| compound | symmetry | system | functional | remark | result |
|---|---|---|---|---|---|
| zinc-blende indium antimonide | - | Sb_In | r2SCAN+rVV10 with HSE06 band edges | further charges may be stable | ZPL energy for electron capture by the +2 charge state 0.21 eV; Franck–Condon shift for electron capture at charge +2 0.12 eV; mean phonon energy E_ph for capture of an electron by the +2 charge state 16 meV; lower-bound Huang-Rhys factor for capture of an electron by the defect with charge +2 7.7; classical electron capture barrier ΔE_b (initial charge +2) 0.01 eV |
| K₂LiGaF₆ | Fm-3m | Er_Li | hybrid DFT (HSE06) | further charges may be stable; 4f levels left out | charge-state transition level (0/+2) referenced to the VBM 7.42 eV; charge-state transition level (0/+2) under the CBM 1.61 eV |
| CdGa₄Sb₄S | R3m | (11-20) facet, CdGa₄Sb₄S-terminated, with CdGa₄Sb₄S beneath, from the bulk band edges | hybrid DFT (HSE06) | - | VBM depth below vacuum 4.80 eV |
| LiAlGe | F-43m | V_Li, growth conditions most conducive to defect formation | r2SCAN with HSE06 band edges | - | formation energy ΔE_f with the Fermi level at the center of the bandgap -0.05 eV |
| SrSnF₆ | Fm-3m | Al_Sn | DD-RSH-CAM | further charges may be stable | charge-state transition level (0/+1) referenced to the VBM 5.26 eV; charge-state transition level (0/+1) under the CBM 8.37 eV; charge-state transition level (−1/0) referenced to the VBM 5.96 eV; charge-state transition level (−1/0) under the CBM 7.68 eV |
| Mg₅Se₄S | Immm | Fe_Mg, lattice site 4i, frac. coords [0, 0, 0.2] | r2SCAN with HSE06 band edges | - | full width at half maximum of the emission band at 300 K for electron capture at charge +1 0.34 eV |
| Cd₂ZnSe₃ | Imm2 | In_Cd | DD-RSH-CAM | - | charge-state transition level (0/+1) referenced to the VBM 2.21 eV; charge-state transition level (0/+1) under the CBM 0.02 eV |
| Al₂TeSe₂ | I4₁md | F_Te | DD-RSH-CAM | - | charge-state transition level (0/+1) referenced to the VBM 1.85 eV; charge-state transition level (0/+1) under the CBM 1.94 eV; charge-state transition level (−1/0) referenced to the VBM 2.33 eV; charge-state transition level (−1/0) under the CBM 1.46 eV; charge-state transition level (−3/−1) referenced to the VBM 3.17 eV; charge-state transition level (−3/−1) under the CBM 0.62 eV |
| BaₓSr₁₋ₓS₃ (x = 0.233) | P-42₁m | random-alloy phase | hybrid DFT (HSE06) | - | calculated E_g^SOC 2.54 eV; calculated band gap bowing parameter 0.01 eV |
| K3OI | Pm-3m | Tm on K's site | hybrid DFT (HSE06) | further charges may be stable; 4f levels left out | charge-state transition level (+1/+2) referenced to the VBM 1.52 eV; charge-state transition level (+1/+2) under the CBM 0.85 eV; charge-state transition level (0/+1) referenced to the VBM 1.78 eV; charge-state transition level (0/+1) under the CBM 0.60 eV |
| triclinic copper tungstate | - | (100) facet, terminated by a half layer of Cu, with 2 O, 2 O, W, W, 2 O, 2 O and 2 Cu beneath, from the bulk band edges | DFT (r2SCAN) | - | E_vac − E_CBM 5.49 eV |
| Zr3Cu | P4/mmm | (001) surface, ending in Zr over Cu | DFT (r2SCAN) | - | electron work function 3.88 eV |
| zinc-blende SiGe | - | Sb_Si-V_Ge pair, chemically ordered alloy | DFT (r2SCAN) | Sb_Si–v_Ge(-1) can rearrange into a lower defect; Sb_Si–v_Ge(-2) can rearrange into a lower defect; Sb_Si–v_Ge can rearrange into a lower defect | charge-state transition level (−2/−1) referenced to the VBM 0.90 eV |
| V₈N | P4₂/mnm | dilute Si impurity | DFT (r2SCAN) | it replaces V | solution enthalpy at the solid solubility limit 0.57 eV; solute-induced volume change -1.5 Å³ per solute atom |
| Mg₂Cd₂Te₃Se | C2 | V_Se, growth conditions most conducive to defect formation | r2SCAN+rVV10 with HSE06 band edges | - | charge-state +2 formation energy (E_F at the VB maximum) -0.33 eV; charge-state +1 formation energy (E_F at the VB maximum) 1.12 eV; charge-state 0 formation energy (E_F at the VB maximum) 1.64 eV; charge-state -1 formation energy (E_F at the VB maximum) 3.92 eV; charge-state -2 formation energy (E_F at the VB maximum) 6.30 eV |
| CaPdF₆ | R-3 | neutral V_F, F-rich regime | DFT (r2SCAN) | - | formation energy of the unrelaxed defect 3.30 eV; Δμ_tot 1 μB |